In-Ga-Zn oxide (amorphous, 2:1:3 metal atomic ratio), O atom (neighbours Zn at 1.96 Å (which has 4 O), Zn at 1.98 Å (4 O), In at 2.08 Å (5 O), In at 2.51 Å (6 O)), no defects, quench #2 by LAK ΔSCF on r2SCAN geometries (remark: not checked against measurements; a learned potential made the glass) => core-level O 1s binding-energy shift (relative to its element's mean in the defect-free film) -0.19 eV
monoclinic HfO2 (P21/c), As on Hf's site, charge -1, atom: O with 3 Hf at 2.08 to 2.13 Å and 1 As at 2.60 Å, 2.6 Å from the defect by PBEsol ΔSCF on r2SCAN geometries (remark: such values missed their lab check) => core-level O 1s binding-energy shift (relative to the same site in the perfect crystal) -0.83 eV, core-level O 1s binding-energy shift (relative to the mean over O's sites in the perfect crystal) -0.59 eV
In-Ga-Zn oxide (amorphous, 1:3:6 metal atomic ratio), O atom (of a hydroxyl; neighbours Ga at 1.89 Å (which has 4 O), Zn at 1.99 Å (4 O), Zn at 2.12 Å (5 O); H at 0.981 Å; 0.98 Å from the defect) at interstitial H (charge -1; as a hydroxyl; nearest metals Ga at 2.3 Å, Zn at 2.4 Å, Zn at 2.5 Å, Zn at 2.6 Å and Zn at 2.6 Å) by r2SCAN ΔSCF (remark: a learned potential made the glass; metals trap two of the electrons, and in HSE06 such forms are almost never as stable as charge +1; includes a lasting rearrangement of the glass; without the cell's charged background, about 0.2 eV higher per unit of positive charge) => core-level O 1s binding-energy shift (relative to its element's mean in the defect-free film) 1.75 eV
amorphous indium-zinc oxide (1:1 In:Zn), O atom (neighbours Zn at 1.97 Å (which has 3 O), In at 2.08 Å (5 O), In at 2.11 Å (5 O), Zn at 2.30 Å (5 O); 2.43 Å from the defect) at an O vacancy holding one H (charge +1; as H on metal; the missing O was bonded to 1 In and 3 Zn; nearest metals Zn at 1.9 Å, Zn at 2.0 Å, Zn at 2.1 Å, Zn at 2.7 Å and In at 3.0 Å) by LAK ΔSCF on r2SCAN geometries (remark: not checked against measurements; a learned potential made the glass; includes a lasting rearrangement of the glass; without the cell's charged background, about 0.2 eV higher per unit of positive charge) => core-level O 1s binding-energy shift (relative to its element's mean in the defect-free film) 0.31 eV
amorphous InGaZnO4 of low density (5.24 g/cm³), O atom (neighbours Ga at 1.85 Å (which has 4 O), Zn at 1.95 Å (4 O), In at 2.01 Å (5 O)), defect-free, quenched sample 6 by HSE06 ΔSCF on r2SCAN geometries (remark: not checked against measurements; a learned potential made the glass) => core-level O 1s binding-energy shift (relative to its element's mean in the defect-free film) -0.52 eV
clean Ru(0001) surface, O atom (in C5H7O2; bonded to C, and to Ru of the surface; O-C 1.25 Å, O-surface Ru 2.13 Å) of the adsorbed product of the step Cu(acac)2 → Cu(acac)* + acac*, areal coverage of 0.99 per square nanometer by PBEsol ΔSCF on r2SCAN+rVV10 geometries (remark: not checked against measurements; the product may have lower forms) => core-level O 1s binding-energy shift (relative to O bonded to 2 H in gaseous H2O, after adding the adsorbate-free surface's work function) -3.35 eV
HfO₂/nitrided-SiO₂ gate stack on Si(001), O atom (bonded to 1 Si at 1.62 Å and 2 Hf at 2.11 to 2.31 Å; 0.2 Å into the amorphous SiO2 from the SiO2/HfO2 interface nearest the channel's lower face) in a stack by r2SCAN ΔSCF on HSE06 geometries (remark: atoms' shifts narrowly missed their lab check; one small model of the interface; a final state kept from drawing electrons into an empty level) => core-level O 1s binding-energy shift (relative to the mean line inside the amorphous SiO2 on the channel's upper face) -0.29 eV
low quartz (silicon(IV) oxide), Hf_Si–Oᵢ, charge -2, atom: O with 1 Si at 1.70 Å and 1 Hf at 2.01 Å, part of the defect by PBEsol ΔSCF on r2SCAN geometries (remark: such values missed their lab check) => core-level O 1s binding-energy shift (relative to the perfect crystal) -4.26 eV
bare NiAl(110), O atom (bonded to 2 Al and Ni of the surface) of reacted CO2 (split into O (on Al and Ni) and CO (on Ni)), coverage 1.08 per nm² by r2SCAN ΔSCF on r2SCAN+rVV10 geometries (remark: not checked against measurements; other products may be lower) => core-level O 1s binding-energy shift (relative to O bonded to C in gaseous CO2, after adding the adsorbate-free surface's work function) -6.87 eV, initial-state part of the O 1s shift (relative to O bonded to C in gaseous CO2, after adding the adsorbate-free surface's work function) -1.95 eV, final-state (screening) part of the O 1s shift (relative to O bonded to C in gaseous CO2, after adding the adsorbate-free surface's work function) -4.92 eV
diamond-cubic Ge (Fd-3m), O on Ge's site, at the measured lattice, charge -2, atom: O with 2 Ge at 1.82 to 1.83 Å, part of the defect by HSE06 ΔSCF on r2SCAN geometries (remark: such values missed their lab check; one k-point can split like atoms by about 0.3 eV) => core-level O 1s binding-energy shift (relative to interstitial O at charge 0) -0.44 eV
W(110)/m-HfO₂(010)/W(110) (+5.6 O/nm²), O atom (bonded to 4 Hf at 2.12 to 2.25 Å; 4.4 Å into the monoclinic HfO2(010) from the electrode's outer plane) in a stack by LAK ΔSCF on r2SCAN geometries (remark: atoms' shifts narrowly missed their lab check; one small model of the interface; the shift's zero is unsure by a few tenths of an eV) => core-level O 1s binding-energy shift (relative to the mean line 3 to 5.5 Å from the metal in the monoclinic HfO2(010)) 0.35 eV
amorphous HfO₂/amorphous SiO₂ heterostructure, O atom (bonded to 1 Si at 1.62 Å and 1 Hf at 1.97 Å with an angle of 132°; 2.4 Å from the defect's centre; 1.5 Å into the amorphous SiO2 from the interface) at interstitial H (charge -1; 2.3 Å into the amorphous SiO2 from the interface) in a stack by HSE06 ΔSCF (remark: atoms' shifts narrowly missed their lab check; one small model of the interface) => core-level O 1s binding-energy shift (relative to the same atom without the defect) -2.34 eV
bare Al(111), O atom (in Cl2MoO2; bonded to Mo, and to 3 Al of the surface; one of 2 alike) of reacted MoO2Cl2 (split into ClMo (on Al), 2 × O (on Al) and Cl (on Al)), coverage 0.91 per nm² by r2SCAN ΔSCF on r2SCAN+rVV10 geometries (remark: not checked against measurements; other products may be lower) => core-level O 1s binding-energy shift (relative to O bonded to Mo in gaseous MoO2Cl2, after adding the adsorbate-free surface's work function) -3.15 eV, initial-state part of the O 1s shift (relative to O bonded to Mo in gaseous MoO2Cl2, after adding the adsorbate-free surface's work function) -1.02 eV, final-state (screening) part of the O 1s shift (relative to O bonded to Mo in gaseous MoO2Cl2, after adding the adsorbate-free surface's work function) -2.13 eV
In-Ga-Zn oxide (amorphous, 1:2:1 metal atomic ratio), O atom (neighbours Ga at 1.85 Å (which has 4 O), Ga at 1.87 Å (4 O), Zn at 1.99 Å (3 O); 2.55 Å from the defect) at an O vacancy (charge 0; the missing O was bonded to 1 In, 2 Ga and 1 Zn; nearest metals In at 1.4 Å, Ga at 1.8 Å, Zn at 2.5 Å, Ga at 2.5 Å and Ga at 3.5 Å) by r2SCAN ΔSCF (remark: not checked against measurements; a learned potential made the glass) => core-level O 1s binding-energy shift (relative to its element's mean in the defect-free film) 0.39 eV
pristine (0001) facet of α-phase Al₂O₃, O atom (in CHO2; bonded to C; accepting an H bond from O) of reacted HCOOH (split into CHO2 (on Al) and H (on O)), areal coverage of 0.73 per square nanometer by HSE06 ΔSCF on r2SCAN+rVV10 geometries (remark: not checked against measurements; other products may be lower) => core-level O 1s binding-energy shift (relative to O bonded to C in gaseous HCOOH) -2.09 eV
SiO2 on Si0.75Ge0.25(001) strained to Si, O atom (bonded to 2 Si at 1.65 to 1.66 Å with an angle of 148°; 3.7 Å from the defect's centre; 0.2 Å into the Si0.75Ge0.25 from the interface) at interstitial H (charge -1; 3.4 Å into the Si0.75Ge0.25 from the interface) in a stack by PBEsol ΔSCF on HSE06 geometries (remark: atoms' shifts narrowly missed their lab check; one small model of the interface; the alloy is an ordered stand-in) => core-level O 1s binding-energy shift (relative to the same atom without the defect) -0.29 eV, initial-state part of the O 1s shift (relative to the same atom without the defect) -0.30 eV, final-state (screening) part of the O 1s shift (relative to the same atom without the defect) 0.01 eV
(100) surface of Si₀.₅Ge₀.₅ with each dimer capped by OH at silicon and H at germanium, the groups alternating sides along the row, O atom (in ClMoO2; bonded to Mo; accepting an H bond from O; one of 2 alike) of the adsorbed product of the step O-H* + MoO2Cl2 → O-MoO2Cl* + HCl, areal coverage of 0.82 per square nanometer by r2SCAN ΔSCF on r2SCAN+rVV10 geometries (remark: not checked against measurements; one random arrangement of the alloy; the product may have lower forms; less sure, as electrons probably drifted into a level that the hole pulls down) => core-level O 1s binding-energy shift (relative to O bonded to Mo in gaseous MoO2Cl2) -2.89 eV, final-state (screening) part of the O 1s shift (relative to O bonded to Mo in gaseous MoO2Cl2) -2.23 eV
TiN(001)–amorphous Al₂O₃–TiN(001) junction with O added at an areal density of 5.2 nm⁻², O atom (bonded to 2 Al at 1.78 to 1.80 Å and 1 Ti at 2.03 Å; 3.0 Å from the defect's centre; 2.1 Å into the amorphous Al2O3 from the electrode's outer plane) at an N vacancy (in the electrode's outer plane) in a stack by r2SCAN ΔSCF (remark: atoms' shifts narrowly missed their lab check; one small model of the interface; the stack has a lower, rebuilt form; includes a wider rearrangement of the stack; atoms move off their sites) => core-level O 1s binding-energy shift (relative to the same atom without the defect) 1.58 eV
amorphous HfO₂/amorphous InGaZn₄O₇ heterostructure, O atom (bonded to 3 Zn at 1.90 to 2.03 Å and 1 Hf at 2.42 Å; 2.6 Å from the defect's centre; 1.2 Å into the amorphous InGaZn4O7 from the interface) at an O vacancy with added NH (charge 0; 1.2 Å into the amorphous InGaZn4O7 from the interface) in a stack by PBEsol ΔSCF on HSE06 geometries (remark: atoms' shifts narrowly missed their lab check; one small model of the interface) => core-level O 1s binding-energy shift (relative to the mean line inside the amorphous InGaZn4O7 without the defect) -0.04 eV, initial-state part of the O 1s shift (relative to the mean line inside the amorphous InGaZn4O7 without the defect) -0.07 eV, final-state (screening) part of the O 1s shift (relative to the mean line inside the amorphous InGaZn4O7 without the defect) 0.03 eV
In-Ga-Zn oxide (amorphous, 5:1:3 metal atomic ratio), O atom (neighbours In at 2.13 Å (which has 6 O), In at 2.25 Å (5 O), In at 2.28 Å (6 O), In at 2.30 Å (6 O)), no defects, quench #2 by LAK ΔSCF on r2SCAN geometries (remark: not checked against measurements; a learned potential made the glass) => core-level O 1s binding-energy shift (relative to its element's mean in the defect-free film) -0.59 eV
SiO₂/Si(001) stack, O atom (bonded to 2 Si at 1.62 to 1.63 Å with an angle of 148°; 2.0 Å from the defect's centre; 0.7 Å into the Si from the interface) at a Si dangling bond (backed by two Si and one O) with added F (charge 0; 0.7 Å into the Si from the interface) in a stack by HSE06 ΔSCF (remark: atoms' shifts narrowly missed their lab check; one small model of the interface; includes this model's interface dipole) => core-level O 1s binding-energy shift (relative to the mean line inside the amorphous SiO2 without the defect) -1.30 eV
In-Ga-Zn oxide (amorphous, 10:1:1 metal atomic ratio), O atom (neighbours In at 2.15 Å (which has 6 O), In at 2.22 Å (6 O), In at 2.26 Å (6 O), In at 2.34 Å (5 O); 3.87 Å from the defect) at an O vacancy (charge +2; the missing O was bonded to 3 In and 1 Zn; nearest metals In at 2.5 Å, In at 2.5 Å, In at 2.6 Å, Zn at 2.7 Å and In at 3.3 Å) by HSE06 ΔSCF on r2SCAN geometries (remark: not checked against measurements; a learned potential made the glass; without the cell's charged background, about 0.2 eV higher per unit of positive charge) => core-level O 1s binding-energy shift (relative to its element's mean in the defect-free film) -0.01 eV
In-Ga-Zn oxide (amorphous, 1:4:1 metal atomic ratio), O atom (neighbours Ga at 1.84 Å (which has 5 O), Ga at 2.09 Å (6 O), In at 2.20 Å (5 O), Ga at 2.25 Å (4 O); 2.43 Å from the defect) at an O vacancy (charge 0; the missing O was bonded to 3 Ga; nearest metals Ga at 1.5 Å, Ga at 1.7 Å, Ga at 2.3 Å, Ga at 3.1 Å and Zn at 3.1 Å) by r2SCAN ΔSCF (remark: not checked against measurements; a learned potential made the glass) => core-level O 1s binding-energy shift (relative to its element's mean in the defect-free film) -0.29 eV
amorphous HfO₂ capacitor with Ti₃AlC(001) electrodes, O atom (bonded to 1 Al at 1.85 Å and 2 Hf at 2.03 to 2.73 Å; 2.0 Å into the amorphous HfO2 from the electrode's outer plane) in a stack by LAK ΔSCF on r2SCAN geometries (remark: atoms' shifts narrowly missed their lab check; one small model of the interface; the stack's own moments are left out; the shift's zero is unsure by a few tenths of an eV) => core-level O 1s binding-energy shift (relative to the mean line 3 to 5.5 Å from the metal in the amorphous HfO2) -1.23 eV
Al₂O₃-covered Al₀.₂₅Ga₀.₇₅N(0001), O atom (bonded to 2 Al at 1.78 to 1.96 Å and 1 Ga at 1.94 Å; 1.1 Å into the amorphous Al2O3 from the interface at the Ga face (0001) of Al0.25Ga0.75N) in a stack by r2SCAN ΔSCF on HSE06 geometries (remark: atoms' shifts narrowly missed their lab check; one small model of the interface; the glass has partly ordered) => core-level O 1s binding-energy shift (relative to the mean line inside the amorphous Al2O3) 0.01 eV
NH₂/NH-terminated β-Si₃N₄(0001) with 6.0 NH₂ nm⁻² and 6.0 NH nm⁻², O atom (bonded to C and Al; accepting 2 H bonds from N) of intact adsorbed AlMe2(OiPr), areal coverage of 0.67 per square nanometer by HSE06 ΔSCF on r2SCAN+rVV10 geometries (remark: not checked against measurements) => core-level O 1s binding-energy shift (relative to O bonded to C and Al in gaseous AlMe2(OiPr)) -2.18 eV
monoclinic ZrO2 (P21/c), Sb on Zr's site, charge +1, atom: O with 3 Zr at 2.10 to 2.18 Å and 1 Sb at 2.62 Å, 2.6 Å from the defect by HSE06 ΔSCF on r2SCAN geometries (remark: such values missed their lab check) => core-level O 1s binding-energy shift (relative to the same site in the perfect crystal) -0.31 eV, core-level O 1s binding-energy shift (relative to the mean over O's sites in the perfect crystal) -0.06 eV
In-Ga-Zn oxide (amorphous, 2:1:2 metal atomic ratio), O atom (of a hydroxyl; neighbours In at 2.12 Å (which has 6 O), Zn at 2.15 Å (5 O), In at 2.34 Å (6 O); H at 1.005 Å; 1.0 Å from the defect) at interstitial H (charge +1; as a hydroxyl; nearest metals In at 2.5 Å, In at 2.7 Å, In at 2.8 Å, Zn at 2.8 Å and In at 2.9 Å) by r2SCAN ΔSCF (remark: a learned potential made the glass; includes a lasting rearrangement of the glass; without the cell's charged background, about 0.2 eV higher per unit of positive charge) => core-level O 1s binding-energy shift (relative to its element's mean in the defect-free film) 0.97 eV
amorphous Ga-Zn oxide (Ga:Zn = 2:1), O atom (neighbours Ga at 1.80 Å (which has 4 O), Zn at 1.92 Å (4 O), Zn at 1.93 Å (5 O)), defect-free, quenched sample 2 by LAK ΔSCF on r2SCAN geometries (remark: not checked against measurements; a learned potential made the glass) => core-level O 1s binding-energy shift (relative to its element's mean in the defect-free film) -0.62 eV
amorphous In-Ga-Zn oxide (In:Ga:Zn = 3:1:1), O atom (neighbours Zn at 1.85 Å (which has 4 O), In at 2.09 Å (5 O), In at 2.19 Å (4 O), Zn at 2.42 Å (4 O); 2.55 Å from the defect) at an O vacancy holding one H (charge +1; as H on metal; the missing O was bonded to 2 In and 1 Zn; nearest metals In at 1.9 Å, In at 2.2 Å, Zn at 3.0 Å, Ga at 3.2 Å and In at 3.7 Å) by HSE06 ΔSCF on r2SCAN geometries (remark: not checked against measurements; a learned potential made the glass; includes a lasting rearrangement of the glass; without the cell's charged background, about 0.2 eV higher per unit of positive charge) => core-level O 1s binding-energy shift (relative to its element's mean in the defect-free film) 0.25 eV
bare RuAl(110), O atom (in C2CoNO3; bonded to N) of reacted Co(CO)3(NO) (split into C2CoNO3 (on Al and Ru) and CO (on Ru)), coverage 1.00 per nm² by r2SCAN ΔSCF on r2SCAN+rVV10 geometries (remark: not checked against measurements; other products may be lower) => core-level O 1s binding-energy shift (relative to O bonded to N in gaseous Co(CO)3(NO), after adding the adsorbate-free surface's work function) -4.50 eV, initial-state part of the O 1s shift (relative to O bonded to N in gaseous Co(CO)3(NO), after adding the adsorbate-free surface's work function) -1.55 eV, final-state (screening) part of the O 1s shift (relative to O bonded to N in gaseous Co(CO)3(NO), after adding the adsorbate-free surface's work function) -2.95 eV
amorphous In-Zn oxide (In:Zn = 1:3), O atom (of a hydroxyl; neighbours Zn at 1.95 Å (which has 4 O), Zn at 1.98 Å (4 O), In at 2.28 Å (4 O); H at 1.030 Å; 1.03 Å from the defect) at interstitial H (charge -1; as a hydroxyl; nearest metals Zn at 2.3 Å, Zn at 2.3 Å, Zn at 2.4 Å, Zn at 2.5 Å and Zn at 2.7 Å) by HSE06 ΔSCF on r2SCAN geometries (remark: a learned potential made the glass; it may ionize in a larger cell; metals trap two of the electrons, and in HSE06 such forms are almost never as stable as charge +1; includes a lasting rearrangement of the glass; without the cell's charged background, about 0.2 eV higher per unit of positive charge) => core-level O 1s binding-energy shift (relative to its element's mean in the defect-free film) 0.54 eV